First-principles data

According to HSE06, the Mg–Mg complex (Mg_Al–Mg_Al) in rhombohedral lanthanum aluminium oxide (remark: the host may rearrange around Mg_Al–Mg_Al(0); a level of Mg_Al–Mg_Al may be missing) has a binding energy of the complex (Mg_Al⁰ + Mg_Al⁰ -> (Mg_Al–Mg_Al)⁰, positive = bound) of 0.45 eV.
According to PBE0, the Al–C complex (Al_Si–C_O) in low quartz (silicon(IV) oxide) (remark: Al_Si–C_O(+3) may not be converged) has a binding energy of the complex (Al_Si¹⁺ + C_O²⁺ -> (Al_Si–C_O)³⁺, positive = bound) of 5.60 eV.
According to r²SCAN, the N–Sr complex (N_O–Sr_Zr) in monoclinic zirconium(IV) oxide (remark: N_O–Sr_Zr(0) is lower with its parts further apart) has a binding energy of the complex (N_O²⁺ + Sr_Zr²⁻ -> (N_O–Sr_Zr)⁰, positive = bound) of 1.35 eV.
According to HSE06, a vacancy of O next to a vacancy of O in theta-Al2O3 (space group C2/m) has a binding energy of the complex (Vac_O⁰ + Vac_O²⁺ -> (Vac_O–Vac_O)²⁺, positive = bound) of 0.31 eV, a binding energy of the complex (Vac_O⁰ + Vac_O⁰ -> (Vac_O–Vac_O)⁰, positive = bound) of 0.09 eV and a binding energy of the complex (Vac_O¹⁻ + Vac_O⁰ -> (Vac_O–Vac_O)¹⁻, positive = bound) of 0.23 eV.